First-principles data

Task: estimate the r²SCAN+rVV10 result for orthorhombic Pca2₁ Hf0.5Zr0.5O2 ((111) growth plane, -2% biaxial strain, disorder represented by a single quasi-random Hf16Zr16O64 supercell).
Answer: effective coordination number of Hf 6.8, mean bond length of Hf 2.118 Å, effective coordination number of Zr 6.8, mean bond length of Zr 2.131 Å, effective coordination number of O 3.4 and mean bond length of O 2.123 Å

Task: estimate the r²SCAN+rVV10 result for antipolar orthorhombic (Pbca) HfO2 with uncompensated vacancies on 1.56% of the O sites (clamped to the polar phase's (001) plane at -2% biaxial strain, in its own lowest orientation, Hf32O63 cell).
Answer: effective coordination number of Hf 6.7, mean bond length of Hf 2.133 Å, effective coordination number of O 3.4 and mean bond length of O 2.131 Å

Q: What does r²SCAN+rVV10 give for orthorhombic HfO2 (space group Pbca, antipolar) (epitaxial constraint: polar phase (111), biaxial strain +3%, orientation chosen by lowest energy for this phase)?
A: The effective coordination number of Hf is 6.8, the mean bond length of Hf is 2.155 Å, the effective coordination number of O is 3.4 and the mean bond length of O is 2.154 Å.

Q: What does r²SCAN+rVV10 give for tetragonal (P42/nmc) Hf0.5Zr0.5O2 with uncompensated O vacancies on 1.56% of the O sites (cell and ions relaxed to zero stress, single Hf16Zr16O63 SQS cell)?
A: The effective coordination number of Hf is 6.6, the mean bond length of Hf is 2.141 Å, the effective coordination number of Zr is 6.5, the mean bond length of Zr is 2.154 Å, the effective coordination number of O is 3.3 and the mean bond length of O is 2.147 Å.

Q: What does r²SCAN+rVV10 give for RP-phase Sr3Ti2O7 with 1 Hf_Ti per 2 f.u. (C2, zero stress) (remark: not checked against measurements)?
A: The effective coordination number of Hf is 6, the largest displacement of Hf from its ideal site is 0.03 Å, the mean bond length of Ti is 1.957 Å, the shortest bond of Ti is 1.930 Å, the effective coordination number of Ti is 6 and the largest displacement of Ti from its ideal site is 0.07 Å.

Q: What does r²SCAN+rVV10 give for SrHfO3 perovskite (P21/m phase, (001) film, biaxial strain of -2%) (remark: not checked against measurements)?
A: The effective coordination number of Hf is 6, the largest displacement of Hf from its ideal site is 0.00 Å and the largest displacement of O from its ideal site is 0.47 Å.

Q: What does r²SCAN+rVV10 give for tetragonal (P42/nmc) HfO2 with uncompensated O vacancies on 3.12% of the O sites (in-plane lattice fixed to that of the (111)-oriented polar phase under 0% biaxial strain, own lowest-energy orientation, Hf32O62 supercell)?
A: The effective coordination number of Hf is 6.4, the mean bond length of Hf is 2.133 Å, the effective coordination number of O is 3.3 and the mean bond length of O is 2.133 Å.

Task: estimate the r²SCAN+rVV10 result for SrTiO3 (perovskite, 8 f.u. cell, 3 Hf in place of Ti) (SQS, no configurational averaging, zero stress, space group: P1) (remark: not checked against measurements).
Answer: effective coordination number of Hf 6, largest displacement of Hf from its ideal site 0.03 Å, mean bond length of Ti 1.954 Å, shortest bond of Ti 1.871 Å, effective coordination number of Ti 5.7 and largest displacement of Ti from its ideal site 0.13 Å

Q: What does r²SCAN+rVV10 give for tetragonal (P42/nmc) Hf0.5Zr0.5O2 with S on 6.25% of the anion sites (stress-free, one quasi-random Hf16Zr16O60S4 cell) (remark: the tetragonal cell is distorted, and is tetragonal only on average)?
A: The effective coordination number of Hf is 6.2, the mean bond length of Hf is 2.132 Å, the effective coordination number of Zr is 6.1, the mean bond length of Zr is 2.153 Å, the effective coordination number of O is 3.3 and the mean bond length of O is 2.139 Å.

Q: What does r²SCAN+rVV10 give for antipolar orthorhombic (Pbca) Hf0.5Zr0.5O2 with S on 3.12% of the anion sites (stress-free, one quasi-random Hf16Zr16O62S2 cell)?
A: The effective coordination number of Hf is 6.7, the mean bond length of Hf is 2.142 Å, the effective coordination number of Zr is 6.7, the mean bond length of Zr is 2.158 Å, the effective coordination number of O is 3.4 and the mean bond length of O is 2.145 Å.

Task: estimate the r²SCAN+rVV10 result for wurtzite Al0.67Sc0.33N co-doped with Mg (2.08% of cation sites) and Hf (2.08% of cation sites) (cell and ions relaxed to zero stress, single Al30Sc16HfMgN48 SQS cell).
Answer: effective coordination number of Hf 4.2, mean bond length of Hf 2.071 Å, effective coordination number of N 3.8 and mean bond length of N 1.952 Å

Task: estimate the r²SCAN+rVV10 result for perovskite CaHfO3 ((001) film at +3% biaxial strain, space group P21/m) (remark: not checked against measurements).
Answer: effective coordination number of Hf 5.9, largest displacement of Hf from its ideal site 0.00 Å and largest displacement of O from its ideal site 0.63 Å

Task: estimate the r²SCAN+rVV10 result for polar orthorhombic (Pca21) HfO2 with N on 1.56% of the anion sites and F on 1.56% of the anion sites (stress-free, Hf32O62NF cell).
Answer: effective coordination number of Hf 6.8, mean bond length of Hf 2.133 Å, effective coordination number of O 3.4, mean bond length of O 2.131 Å, effective coordination number of N 3.9 and mean bond length of N 2.103 Å

Task: estimate the r²SCAN+rVV10 result for SrTiO3 (perovskite, 4 f.u. cell, 1 Hf in place of Ti) (epitaxial (111) film, 0% in-plane biaxial strain, P1 symmetry) (remark: not checked against measurements; for one orientation of the dopants).
Answer: effective coordination number of Hf 6, largest displacement of Hf from its ideal site 0.03 Å, mean bond length of Ti 1.950 Å, shortest bond of Ti 1.861 Å, effective coordination number of Ti 5.8 and largest displacement of Ti from its ideal site 0.12 Å

Q: What does r²SCAN+rVV10 give for polar orthorhombic (Pca21) Hf0.5Zr0.5O2 with uncompensated vacancies on 4.69% of the O sites (stress-free, one quasi-random Hf16Zr16O61 cell)?
A: The effective coordination number of Hf is 6.7, the mean bond length of Hf is 2.131 Å, the effective coordination number of Zr is 6.2, the mean bond length of Zr is 2.138 Å, the effective coordination number of O is 3.4 and the mean bond length of O is 2.133 Å.

Task: estimate the r²SCAN+rVV10 result for hafnium-alloyed rutile TiO2 containing 1 Hf in place of Ti per 8 formula units (film of Cm symmetry, (110) orientation, epitaxially clamped to SnO2) (remark: not checked against measurements; functionals give different space groups; for one orientation of the dopants).
Answer: effective coordination number of Hf 6, largest displacement of Hf from its ideal site 0.07 Å and largest displacement of O from its ideal site 0.21 Å